Computed values

crystal & space group & case & method & result \\
\hline
Li2 S3 Se1 Ta2 & P3m1 & - & WC & calculated minimum direct energy gap 1.436 eV \\
Ca1 Li4 P2 & R3̄m & - & PET-MAD-S 1.6 (machine-learned potential) & volume per atom 16.6 Å^3/atom \\
Ir1 S2 Tl1 & P6₃/mmc & - & HSE & calculated minimum direct energy gap 1.540 eV; arithmetic mean of the Voigt and Reuss shear moduli 31.89 GPa; VRH Young's modulus 84.17 GPa; C11 166.5 GPa; C12 62.41 GPa; C13 47.79 GPa \\
C₂H₃P & Cmc2₁ & keeping the C₂H₃As lattice & vdW-DF-cx & effective mass of electrons 1.43 m₀ \\